| Compound | Space group | Method | Long-wavelength refractive index | Optical permittivity ε$_{opt}$ | Refractive index at 589 nm | Δn(λ → ∞) | Δn at 589 nm | V-number |
|---|---|---|---|---|---|---|---|---|
| CrNiMg$_6$O$_8$ | P4/mmm | r²SCAN+U shifted to the HSE06 gap | 1.89 | 3.56 | 1.98 | 0.243 | 0.407 | 8.5 |